lanthanum manganese aluminum carbide LaMn2Al2C (P4/mmm)
functional: DFT-HSE06
theoretical energy band gap: 0.00 eV